First-principles data

Crystal & Space group & System & Method & Remark & Formation energy [eV/atom] & measured \\
\hline
ZnSnAsP & P-4 & 2 + 2 superlattice & mBEEF & doubtful: it includes the strain energy of another functional's geometry & -0.2 & - \\
GaHf$_{4}$Ge & P4/nbm & superlattice, 1/1 stacking & PET-MAD-S 1.6 (machine-learned potential) & - & -0.6 & - \\
ZnAuPtNi & P4/mmm & superlattice, 2/2 stacking & PET-OMat-S (machine-learned potential) & - & -0.2 & - \\
Ga$_{3}$Al$_{3}$N$_{3}$P$_{2}$As & P1 & superlattice, 2/2 stacking & WC & doubtful: it includes the strain energy of another functional's geometry & -0.6 & - \\
Pt$_{4}$Ti & R$\bar{3}$m & - & DFT (PBEsol) & - & -0.4 & - \\
Rb2Cu2SSe & Amm2 & - & HSE06 hybrid DFT & - & -0.9 & - \\
SnTi$_{3}$ & Pm$\bar{3}$n & - & DFT (PBEsol) & - & -0.4 & - \\
Ta2WAl & P4/mmm & - & r2SCAN meta-GGA & - & -0.2 & - \\
PtIrCaSiGe & Pmm2 & superlattice, 1/1 stacking & r2SCAN+SOC & doubtful: it includes the strain energy of another functional's geometry & -0.9 & - \\
ordered Si$_{0.5}$Ge$_{0.5}$S$_{2}$ & P2$_{1}$ & - & vdW-DF-C09 & doubtful: it includes the strain energy of another functional's geometry & -0.7 & - \\
CrMnB$_{4}$ & P6/mmm & superlattice, 2/2 stacking & SevenNet-0 (machine-learned potential) & - & -0.4 & - \\
SnGa$_{4}$Ca$_{2}$Ge & Cmmm & - & vdW-DF2 & - & -0.3 & - \\
Pt$_{3}$Pd$_{3}$Ta$_{2}$Mg$_{4}$ & P4/mmm & superlattice, 1/1 stacking & TM & doubtful: it includes the strain energy of another functional's geometry & -0.6 & - \\
CuAg & Cmmm & - & DFT (PBEsol) & - & 0.1 & - \\
zinc-blende ScN & F-43m & - & RPA@r2SCAN & - & -1.7 & ScN (Fm-3m): formation enthalpy = -68 kcal/mol (298 K) \\
ScNi4Zn & F-43m & - & DFT (PBEsol) & - & -0.4 & - \\
Ga$_{2}$Se$_{2}$Te & I4$_{1}$md & - & DFT-LDA & doubtful: it includes the strain energy of another functional's geometry & -0.5 & - \\
In$_{2}$AuCuPt$_{4}$ & P4/mmm & superlattice, 1/1 stacking & DFT-LDA & doubtful: it includes the strain energy of another functional's geometry & -0.3 & - \\
HfCrC$_{2}$ & I4$_{1}$/amd & - & HSE06 hybrid DFT & doubtful: it includes the strain energy of another functional's geometry & -0.2 & - \\
LiYCu2P2 & P-3m1 & - & HSE06 hybrid DFT & doubtful: it includes the strain energy of another functional's geometry & -0.9 & - \\
NiFeTa$_{3}$ & Cmmm & superlattice, 1/1 stacking & MS-PBEl & doubtful: it includes the strain energy of another functional's geometry & -0.1 & - \\
K6OS2 & P-3m1 & - & optB88-vdW & doubtful: it includes the strain energy of another functional's geometry & -1.4 & - \\
AgCuZrS3 & Cmcm & - & r2SCAN meta-GGA & - & -1.0 & - \\
Zr2PtCo3Ge4 & P-4m2 & - & HSE06 hybrid DFT & - & -0.5 & - \\